Cs2NaZrI6 (space group C2/m) | r2SCAN+rVV10 | absolute local spin moment on Zr including SOC 0.66 μB
Na₃Y₃PaSe₈ (space group No. 166) | r2SCAN+rVV10 | absolute local spin moment on Pa including SOC 0.87 μB
WMnRh₆ (space group No. 123) | DFT (r2SCAN) | absolute local spin moment on Mn including SOC 3.89 μB | total spin moment (SOC included) 4.05 μB per formula unit
CePtZn (space group Pnma) | DFT (r2SCAN) | absolute local spin moment on Ce including SOC 0.86 μB | total spin moment (SOC included) 0.99 μB per formula unit